First-principles data

H6Hf2Sr (P4/nmm, tetragonal)
functional: r²SCAN
total magnetic moment per atom: 0.04 μB/atom